DFT results

wurtzite ZnO [P63mc], on the lattice of MgO; DFT (PBEsol); mean distance to the closest neighbouring atom: 1.976 Å; mean distance d_avg of the 4 nearest atoms from the Zn site: 1.978 Å
Ba1 Ge1 H2 O4 [I-42d, #122], lattice parameters set to SrH2GeO4 values; r2SCAN meta-GGA; mean distance to the closest neighbouring atom: 1.436 Å; mean distance d_avg of the 8 nearest atoms from the Ba site: 2.666 Å
NbWTe4 [P-6m2], +3% uniaxial strain along [1-100], other dimensions held; rev-vdW-DF2; mean distance to the closest neighbouring atom: 2.776 Å; shortest Te–neighbor distance in the first coordination shell: 2.753 Å; longest Te bond length in the first coordination shell: 2.815 Å
Ni4Cu3Sn7 [P3m1], on the lattice of Ni4Cu3In7; DFT (PBEsol); mean distance to the closest neighbouring atom: 2.660 Å; average Sn-site bond length (first coordination sphere): 3.191 Å
ordered Ge0.25Si0.75O2 [C2/m, #12], +2% strain along [001], no Poisson relaxation; DFT (PBEsol); mean distance to the closest neighbouring atom: 1.789 Å; shortest Ge–neighbor distance in the first coordination shell: 1.872 Å; longest Ge bond length in the first coordination shell: 1.928 Å
Al2 Cu1 [I4/mmm, #139], under biaxial strain of +2.4% in the (001) plane, other dimensions fixed; r2SCAN meta-GGA; mean distance to the closest neighbouring atom: 2.636 Å; shortest Al–neighbor distance in the first coordination shell: 2.636 Å; longest Al bond length in the first coordination shell: 2.954 Å
Pt3 S1 Se7 Ti1 [P3m1, #156], under biaxial strain of +2.4% in the (11-20) plane, other dimensions fixed; PBE+D3(BJ); mean distance to the closest neighbouring atom: 2.520 Å; shortest Ti–neighbor distance in the first coordination shell: 2.480 Å; longest Ti bond length in the first coordination shell: 2.675 Å
GeSe, sheet, +3% biaxial strain in its plane; DFT (PBE); mean distance to the closest neighbouring atom: 2.530 Å; thickness t measured between outermost atomic centres: 2.541 Å; shortest Se–neighbor distance in the first coordination shell: 2.530 Å; longest Se bond length in the first coordination shell: 2.687 Å
O3 V2 [Pnma, #62], lattice parameters set to Ti2O3 values; DFT (PBE); mean distance to the closest neighbouring atom: 2.014 Å; mean distance d_avg of the 7 nearest atoms from the V site: 2.101 Å
Ti3GeO8 [Pm], +2% uniaxial strain along [010], other dimensions held; DFT (PBEsol); mean distance to the closest neighbouring atom: 1.824 Å; shortest Ge–neighbor distance in the first coordination shell: 1.754 Å; longest Ge bond length in the first coordination shell: 1.945 Å
Al4 Ir15 [P4/mmm, #123], lattice parameters set to Co15Al4 values; DFT (PBEsol); mean distance to the closest neighbouring atom: 2.441 Å; average Ir-site bond length (first coordination sphere): 2.476 Å
I6 Pb2 Zn1 [P3m1, #156], lattice parameters set to Pb2CdI6 values; rev-vdW-DF2; mean distance to the closest neighbouring atom: 3.153 Å; mean distance d_avg of the 6 nearest atoms from the Zn site: 2.983 Å
Na1 Nb1 O3 [R3m, #160]; r2SCAN meta-GGA (remark: doubtful); mean distance to the closest neighbouring atom: 2.009 Å; shortest O–neighbor distance in the first coordination shell: 1.884 Å; longest O bond length in the first coordination shell: 2.095 Å
S5 Se1 Ta1 W2, 2D sheet; DFT (PBE); mean distance to the closest neighbouring atom: 2.439 Å; thickness t measured between outermost atomic centres: 3.301 Å; a: 3.274 Å; b: 17.01 Å; mean distance d_avg of the 6 nearest atoms from the Ta site: 2.487 Å
Ge1 S1 [R3m, #160], +2% strain along [0001], no Poisson relaxation; DFT (PBEsol); mean distance to the closest neighbouring atom: 2.548 Å; shortest Ge–neighbor distance in the first coordination shell: 2.548 Å
WCrO6, sheet, on the lattice of WMoO6; DFT (PBEsol) (remark: doubtful); mean distance to the closest neighbouring atom: 1.721 Å; thickness t measured between outermost atomic centres: 5.948 Å; mean distance d_avg of the 5 nearest atoms from the Cr site: 1.841 Å
C4 Hf1 W1 Zr2 [Cm, #8], +1% strain along [001], no Poisson relaxation; DFT (PBEsol); mean distance to the closest neighbouring atom: 2.247 Å; shortest C–neighbor distance in the first coordination shell: 2.216 Å; longest C bond length in the first coordination shell: 2.359 Å
Mo1 S4 V1 [P-6m2, #187], +2% strain along [1-100], no Poisson relaxation; rev-vdW-DF2; mean distance to the closest neighbouring atom: 2.383 Å; shortest V–neighbor distance in the first coordination shell: 2.357 Å; longest V bond length in the first coordination shell: 2.370 Å
CoNiSi [F-43m], on the lattice of PtNiSi; DFT (PBEsol); mean distance to the closest neighbouring atom: 2.401 Å; mean distance d_avg of the 4 nearest atoms from the Co site: 2.401 Å
Na3 O4 Sb1 [P-43n, #218], under biaxial strain of +2% in the (111) plane, other dimensions fixed; r2SCAN meta-GGA; mean distance to the closest neighbouring atom: 2.072 Å; shortest Sb–neighbor distance in the first coordination shell: 1.895 Å; longest Sb bond length in the first coordination shell: 1.897 Å
Hf2 N3 Ti1 [I4/mmm, #139], +1.5% [110]/[001] shear strain; DFT (PBE); mean distance to the closest neighbouring atom: 2.186 Å; shortest Hf–neighbor distance in the first coordination shell: 2.142 Å; longest Hf bond length in the first coordination shell: 2.327 Å
Al1 In3 N3 Sb1 [Pmm2, #25], +1.2% [100]/[001] shear strain; DFT (PBEsol); mean distance to the closest neighbouring atom: 2.137 Å; shortest Al–neighbor distance in the first coordination shell: 1.935 Å; longest Al bond length in the first coordination shell: 1.935 Å
Ge3 Si2 Sn1 [Imm2, #44], under biaxial strain of +2.4% in the (001) plane, other dimensions fixed; DFT (PBEsol); mean distance to the closest neighbouring atom: 2.466 Å; shortest Sn–neighbor distance in the first coordination shell: 2.627 Å; longest Sn bond length in the first coordination shell: 2.682 Å
B1 Co2 Ni1 [Pnma, #62], under biaxial strain of +2.25% in the (001) plane, other dimensions fixed; DFT (PBEsol); mean distance to the closest neighbouring atom: 2.037 Å; shortest Ni–neighbor distance in the first coordination shell: 2.031 Å; longest Ni bond length in the first coordination shell: 2.060 Å